DFT results

compound & symmetry & method & net magnetic moment [μB/atom] \\
\hline
MnRh & Pmma & optB88-vdW & 0.00 \\